First-principles data

r²SCAN run on Al3Sc4 (P6/mmm) finished: ε1 at 633 nm = -4.3, dielectric loss factor ε″ at 633 nm wavelength = 22
r²SCAN run on Ca2As3 (P2/c) finished: non-SOC r2SCAN band gap = 0.42 eV
r2SCAN+rVV10 shifted to the HSE06 gap run on Sr8Sb5Br (I-4) finished: computed absorption onset relative to the band gap = 0.24 eV, threshold energy for direct absorption of 10 per micrometer = 2.17 eV, direct-transition absorption coefficient α(589 nm) = 6.8 per μm, ideal solar conversion efficiency of a 0.5 micron thick PV cell without phonon-assisted absorption = 23.9 %
r2SCAN+rVV10 run on C42H22N8O2 (C2) finished: hole effective mass along c = 31 m₀, b-axis hole mass mh,b = 40 m₀